Simulation summary

[r²SCAN] Ba3LaSb2O9 (space group P-3m1): electronic density of states N(EF) with SO coupling = 0.09 per eV per atom
[r²SCAN] RhSbTe (space group P21/c): electronic density of states N(EF) with SO coupling = 0.10 per eV per atom